DFT results

| compound | symmetry | method | remark | result |
|---|---|---|---|---|
| rhombohedral SbBTe | R-3m, no. 166 | mBEEF | doubtful: it includes the strain energy of another functional's geometry | energy of formation 0.49 eV per atom |
| orthorhombic strontium metaniobate | Pmma, no. 51 | r2SCAN meta-GGA | - | hole mass (harmonic mean over directions) 2.155 m_e; median energy of the optical transitions 6.533 eV |